Calculated properties

* ordered In0.5Al3.5NP3 (Pmm2, No. 25), -2.4% uniaxial strain along [010]: r2SCAN meta-GGA V/N 18 Å³ per atom
* PbGaF5 (C2/c, No. 15): SOGGA median ħω of optical transitions 8.714 eV
* V2Pt3 (I4/mmm): PET-OMAD-S (machine-learned potential) G_H 122.0 GPa, VRH-averaged elastic modulus E 315.8 GPa, C11 474.7 GPa, C12 109.3 GPa, C13 181.6 GPa, C33 402.6 GPa
* Hg2GaAlCl4 (Cm): DFT (PBEsol) Θ_D (elastic) 107.6 K
* CuGePSe (R3m, No. 160), +1.5% biaxial strain in the (10-10) plane: DFT-LDA N(E) within ~0.2 eV of E_F 0.190 states/eV per atom, avg. Fermi velocity v_F 4.029 10⁵ m/s
* LaNiO3 (P4/mbm, No. 127): PBEsol+DMFT highest long-lived on-site d-electron moment in the paramagnetic (PM) phase 0.538 μ_B, highest instantaneous on-site magnetic moment of the d electrons 1.342 μ_B, ratio of the quasiparticle effective mass to the band mass 2.634
* Co4Zn3Sn (I4/mmm, No. 139): DFT-LDA bulk modulus 201 GPa
* TlNiAlF6 (P312, No. 149), +3.6% biaxial strain in the (0001) plane: r2SCAN meta-GGA (remark: doubtful) harmonic mean of the directional hole effective masses 9.092 mₑ